Simulation summary

| crystal | space group | case | theory | remark | result |
|---|---|---|---|---|---|
| V2WSi6 | C222 | - | PET-MAD-S 1.6 (machine-learned potential) | - | shear modulus (VRH average) 158.0 GPa; modulus of elasticity (Hill average) 369.0 GPa; Hill-averaged Poisson ratio 0.168; polycrystalline P-wave velocity 7.739 km s⁻¹; v_t (polycrystal) 4.890 km s⁻¹; Debye characteristic temperature from elastic data 686.9 K |
| CaLa2Se3 | P-3m1 | - | DFT-HSE06 | - | N(E) within ~0.2 eV of E_F 0.271 states/eV per atom; shear modulus (VRH average) 34.47 GPa; modulus of elasticity (Hill average) 87.44 GPa; c11 105.2 GPa; c12 37.50 GPa; c13 46.64 GPa |
| Ba4RhAsCl2 | P2/m | - | DFT-HSE06 | - | calculated energy band gap 1.2 eV |
| BaPtN | P4_2/mmc | - | DFT-PBEsol | without LO-TO splitting | top zone-centre optical mode 790 cm-1 |
| HfNiCuSi2 | I-4m2 | - | HISS | without LO-TO splitting | top zone-centre optical mode 534 cm-1 |
| AgSb3 | R-3m | - | DFT-r2SCAN | - | atomic volume 26 Å³/atom |
| VRuPtAu | Pmmm | - | DFT-r2SCAN | doubtful | wavenumber of the lowest-lying optical phonon at the Brillouin zone centre (negative if imaginary) 92.63 cm-1 |
| Co2Pt8ZnCd | I4/mmm | at 15 gigapascals | DFT-HSE06 | - | calculated energy band gap 0.0 eV |
| VPd | Pmma | under uniaxial strain of +1.5% in the [100] direction, other dimensions fixed | MEAM (force field) | without LO-TO splitting | top zone-centre optical mode 249 cm-1 |
| In3Ga3P4Sb2 | P3m1 | - | PET-OMat-S (machine-learned potential) | without LO-TO splitting | top zone-centre optical mode 337 cm-1 |
| MnGa | P2_13 | at 10 gigapascals | SOGGA | - | atomic volume 12 Å³/atom |
| Hg3ZnSeTe3 | Pmm2 | (001) plane strained biaxially by +2.4% | Stillinger-Weber (force field) | - | atomic volume 31 Å³/atom |
| KFePb2O6 | R3 | - | optPBE-vdW | not the ground state | net magnetization 0.3 μ_B/atom |
| BeCdGeS2O2 | C2 | - | DFT-HSE06 | - | atomic volume 16 Å³/atom |
| MoTaW4 | Cmmm | - | EAM (force field) | without LO-TO splitting | top zone-centre optical mode 237 cm-1 |
| YAgSeS | P3m1 | (0001) plane strained biaxially by -0.5% | DFT-r2SCAN | without LO-TO splitting | top zone-centre optical mode 328 cm-1 |